Li$_{2}$YbGeO$_{2}$S$_{2}$ (C2, No. 5) by DFT-HSE06 → calculated VBM–CBM gap 2.3 eV
LaAsTe (P4/nmm, No. 129) by r2SCAN+rVV10 → reflectance dip wavelength 540 nm, reflectivity at the dip wavelength 20 %
C$_{8}$H$_{8}$O (P2$_{1}$/c, No. 14) by r2SCAN+rVV10 → carbon 2p occupation number per atom 2.8, carbon 2p band centre (filled states only, valence band top at zero) -4.16 eV, hydrogen 1s occupation number per atom 0.7, hydrogen 1s band centre (filled states only, valence band top at zero) -4.85 eV, oxygen 2p occupation number per atom 4.6, oxygen 2p band centre (filled states only, valence band top at zero) -2.84 eV
K$_{2}$MoOCl$_{5}$ (I4mm, No. 107) by r2SCAN+U+rVV10 → m$_{e}$* (∥ ab) 5.2 mₑ, conduction-band effective mass along c 3.0 mₑ